Crystal  Space group  System  Method  Remark  Result
SrPdAuSn2(1 0 0) surface  P4/nmm, tetragonal  7.0 Å film  PBEsol  -  density of states within about 0.2 eV of the Fermi level 0.502 states/eV per atom
HfNi4Al3  R-3m, rhombohedral  Si incorporated on the Al sublattice (Si_Al) (8-fold site), 1 in 12  PBEsol  -  density of states within about 0.4 eV of the Fermi level 0.540 states/eV per atom
Pt5Cu2Ga(1 0 0) surface  Pbam, orthorhombic  8.1 Å film  HSE06  -  density of states within about 0.2 eV of the Fermi level 0.537 states/eV per atom
La2GaTe(0 0 1) surface  Cmcm, orthorhombic  8.7 Å film  HSE06  -  work function 2.86 eV
CdAl4Sb4S  Cm, monoclinic  P incorporated on the Sb sublattice (P_Sb) (site 2 of 4), 1 in 12  revPBE0  -  theoretical widest gap near the Fermi level 2.170 eV; theoretical gap between filled and empty levels 2.170 eV
Cu3AsS4  P-43m  Mo substituting for Cu, 1 in 12  HSE06  doubtful: it includes the strain energy of another functional's geometry  substitution energy 0.66 eV
HfMn2Pt9  P4/mmm, tetragonal  neutral missing Mn atom (V_Mn), 24-atom cell  r2SCAN+rVV10  -  density of states within about 0.4 eV of the Fermi level 0.726 states/eV per atom; spin polarisation near the Fermi level 12.59 %; net spin moment of the cell 13.31 μB; largest spin moment on one atom 4.206 μB
AgCu  R-3m, rhombohedral  Cd incorporated on the Cu sublattice (Cd_Cu), 1 in 16  PBEsol  -  substitution energy -0.37 eV
stibnite (Sb2S3)  -  Mo incorporated on the Sb sublattice (Mo_Sb) (5-fold site), 1 in 16  r2SCAN+rVV10  -  lattice constant a 11.44 Å; lattice constant b 3.817 Å; lattice constant c 11.20 Å; mean distance from the doped site to its 5 nearest neighbours 2.484 Å; change in volume per atom -0.880 %
Ga5AlAs3Sb3  Pm, monoclinic  Fe incorporated on the Ga sublattice (Fe_Ga) (site 3 of 5), 1 in 10  PBEsol  -  lattice constant a 7.170 Å; lattice constant b 4.138 Å; lattice constant c 10.27 Å; mean distance from the doped site to its 4 nearest neighbours 2.459 Å; change in volume per atom -1.375 %
Cr8Ru(1 1 0) surface  I4/mmm, tetragonal  18.1 Å film  r2SCAN  -  surface energy 3.73 J/m2
Y2Sc2Sb3Te  Cmmm, orthorhombic  -  PBEsol  -  energy of formation -1.14 eV/atom
TaNbO5  Cm, monoclinic  -  r2SCAN  doubtful: it relaxed to a cell whose proportions differ from the given one's by over 8%  mean electron mass 0.78 m_e
TaPt6Al  P4/mmm, tetragonal  neutral Al-on-Pt antisite (Al_Pt) (next to 8 Pt and 4 Ta), 32-atom cell, from the pure elements  MS-PBEl  doubtful: it includes the strain energy of another functional's geometry  defect formation energy 0.49 eV
Cd5ZnTe6  P31m, trigonal  -  bond-order (force field)  -  volume 32.9 Å³/atom
Nb2Pt9Au  P4/mmm, tetragonal  -  HSE06  -  density of states within about 0.4 eV of the Fermi level 0.323 states/eV per atom